According to HSE06, SnAlNb6 (Pm-3, No. 200) has a ΔEf of -0.25 eV atom⁻¹.

At the PET-OMat-S (machine-learned potential) level, ZrSc2N3 (P-3m1, No. 164) shows a lowest optical-branch frequency at the BZ center (negative for an imaginary mode) of 157.2 cm⁻¹.

At the PET-OMat-S (machine-learned potential) level, YPt2B2C (I4/mmm) shows a lowest optical-branch frequency at the BZ center (negative for an imaginary mode) of 62.66 cm⁻¹.

At the WC level, GaRuZr (P-62m, No. 189) shows a D(E) averaged from about 0.2 eV below to about 0.2 eV above EF of 0.300 states/eV per atom.

At the AM05 level, Zr2SrCa2O7 (I4/mmm, No. 139) shows a calculated bandgap energy of 3.03 eV.

According to r²SCAN, NiIn2 (Fm-3m) has a D(E) averaged from about 0.2 eV below to about 0.2 eV above EF of 0.428 states/eV per atom and a mean carrier speed at the Fermi energy of 10.07 10⁵ m/s.

At the LDA level, AuKNaP (Ama2, No. 40) shows an atomic volume of 23.2 A^3/atom.

At the PBEsol+D3(BJ) level, Au2BrI (P42cm, No. 101) (remark: without LO-TO splitting) shows a highest optical phonon frequency at Γ of 236 cm⁻¹.

According to HSE06, silver aluminium sulfide (P63/mmc, No. 194) has a calculated bandgap energy of 2.60 eV. Measurements on AgAlS2 (chalcopyrite, I-42d) find a band gap of 3.13 eV.

At the GGA-PBEsol level, BiGa4As3 (P-43m, No. 215) shows an atomic volume of 24.8 A^3/atom.

At the PET-OMat-S (machine-learned potential) level, SnVTi2 (P4/mmm, No. 123) shows a bulk modulus K of 115 GPa.

According to GGA-PBEsol, Zn4BeS3Te2 (R3m, No. 160) ((10-10) plane strained biaxially by -2%) has a calculated minimum direct band gap of 0.378 eV.

According to r²SCAN, InRb2KCl6 (R-3, No. 148) has a static dielectric constant ε0 of 6.6.

According to r²SCAN, HfMoGe (Pnma) (+1.5% uniaxial strain along [010]) (remark: without LO-TO splitting) has a highest optical phonon frequency at Γ of 307 cm⁻¹.

According to GGA-PBEsol, MoW3O8 (Pm-3m) has a net magnetization of 0.66 μ_B/atom.

At the HSE06 level, Ga2PdPtTi2 (P-6m2, No. 187) shows a bulk modulus K of 168 GPa.

At the rev-vdW-DF2 level, In2Ga2AsSb3 (Pmm2) shows an atomic volume of 31.6 A^3/atom.

At the GGA-PBEsol level, Mg4KAs3 (P4/mmm, No. 123) (at the lattice parameters of KMg4Sb3) shows a calculated bandgap energy of 0.74 eV.

According to r²SCAN+rVV10, Al2GaBAs4 (Pmm2) has a ΔEf of -0.32 eV atom⁻¹.

According to r²SCAN, IrPdNi2Si2 (P4mm) (remark: without LO-TO splitting) has a highest optical phonon frequency at Γ of 444 cm⁻¹.

At the LDA level, BiAgBaSr (F-43m, No. 216) shows a lowest optical-branch frequency at the BZ center (negative for an imaginary mode) of 53.69 cm⁻¹.

According to GGA-PBEsol, Al8P7As (F-43m) (on the lattice of Ga8P7As) has a calculated bandgap energy of 1.25 eV.

At the r²SCAN level, BiInCu (P63mc, No. 186) (at the lattice parameters of AuInBi) shows an average nearest-neighbor distance of 2.803 angstrom and a Cu-site bond length averaged over the 7 nearest neighbours of 2.890 angstrom.

At the vdW-DF2 level, MgV2Te4 (C2/m) shows a largest single-site spin moment (m_max) of 2.018 μ_B.